First-principles data

Q: What does DFT-r2SCAN give for BaNp2RhS4 (space group Cmcm)?
A: The calculated band-gap energy is 0.00 eV.